| Compound | Case | Method | Remark | ⁶⁷Zn quadrupolar coupling constant C_Q [MHz] |
|---|---|---|---|---|
| amorphous indium-zinc oxide (1:3 In:Zn) | Zn atom (bonded to 3 O; to 4 O without the defect; 2.52 Å from the defect) at an O vacancy holding one H (charge +1; as H on metal; the missing O was bonded to 1 In and 3 Zn; nearest metals Zn at 1.9 Å, Zn at 1.9 Å, Zn at 2.5 Å, In at 2.7 Å and In at 3.3 Å) | HSE06 on r2SCAN geometries | such values missed their lab check; a learned potential made the glass; the structure isn't a minimum in HSE06 | 52.5 |